First-principles data

amorphous Al2O3 with 7.2 OH groups/nm², F atom (bonded to Mo; accepting an H bond from O; F-Mo 1.95 Å) of intact adsorbed MoF6, surface coverage 0.90 nm⁻²
functional: PBEsol ΔSCF on r2SCAN+rVV10 geometries
remark: not checked against measurements; one small patch, and a learned potential made the glass; the surface is metastable, as it has a lower form; includes a rearrangement of the slab; at best metastable, as a reacted form is lower; a bond of the surface opens
F 1s core-level shift with respect to Mo-bound F in gaseous MoF6: -3.61 eV

monoclinic hafnium oxide, complex of a Sn atom occupying a Hf lattice site and interstitial F (Sn_Hf–F_i), charge -3, atom: F with 3 Hf at 2.19 to 2.73 Å, 8 O at 2.33 to 2.82 Å and 1 Sn at 2.52 Å, part of the defect
functional: HSE06 ΔSCF on r2SCAN geometries
remark: such values missed their lab check, which had only other elements
F 1s XPS chemical shift vs. F on the O site (q = +1): -2.62 eV

surface of dried amorphous SiO2, with exposed Si atoms under strain and 1.4 free OH per square nanometre, F atom (in BF2; bonded to B; one of 2 alike) of reacted BF3 (split into BF2 (on O) and F (on Si)), surface coverage 0.69 nm⁻²
functional: r2SCAN ΔSCF on r2SCAN+rVV10 geometries
remark: not checked against measurements; one small patch, and a learned potential made the glass; the surface is metastable, as it has a lower form; other products may be lower
F 1s core-level shift with respect to B-bound F in gaseous BF3: -1.39 eV
initial-state contribution to the F 1s core-level shift relative to F bonded to B in gas-phase BF3: -0.05 eV
F 1s final-state shift (screening part only) vs. B-bonded F in BF3(g): -1.34 eV

O-covered Mo(110) (0.50 ML, threefold sites, 2×1), F atom (in F3S; bonded to S; F-S 1.55 Å; one of 2 alike) of reacted SF6 (split into F3S (on O) and 3 × F (on Mo)), surface coverage 0.89 nm⁻²
functional: PBEsol ΔSCF on r2SCAN+rVV10 geometries
remark: not checked against measurements; other products may be lower
F 1s binding energy plus the adsorbate-free surface's work function minus the 1s binding energy of F bonded to S in gaseous SF6: -2.42 eV

non-crystalline Si3N4 functionalized with NH2 at 4.3 groups/nm² and NH at 4.3 groups/nm², F atom (in HF, which has no bond to the surface; bonded to H; accepting an H bond from N, donating an H bond to F) of reacted NF3 (split into N2 (with N from the slab, with no bond to the surface), 2 × F (on Si) and HF (with H from the slab, with no bond to the surface)), surface coverage 0.86 nm⁻²
functional: r2SCAN ΔSCF on r2SCAN+rVV10 geometries
remark: not checked against measurements; one small patch, and a learned potential made the glass; the surface is metastable, as it has a lower form; other products may be lower
F 1s core-level shift with respect to N-bound F in gaseous NF3: -4.50 eV
initial-state contribution to the F 1s core-level shift relative to F bonded to N in gas-phase NF3: -3.97 eV
F 1s final-state shift (screening part only) vs. N-bonded F in NF3(g): -0.53 eV

Ru(0001), with a full layer of H in fcc hollows, F atom (in HF, which has no bond to the surface; bonded to H; donating an H bond to F) of reacted F2 (split into HF (with H from the slab, with no bond to the surface) and F (on Ru)), coverage 0.99 per nm²
functional: r2SCAN ΔSCF on r2SCAN+rVV10 geometries
remark: not checked against measurements; other products may be lower
F 1s XPS BE shift (ref. F bonded to F in F2 gas, adsorbate-free surface WF added): -6.34 eV
F 1s core-level shift in the initial-state approximation (referenced to F bonded to F in gas-phase F2, with the pre-adsorption work function added): -4.37 eV
final-state term of the F 1s CLS (ref. F bound to F in gas-phase F2, adsorbate-free surface WF added): -1.97 eV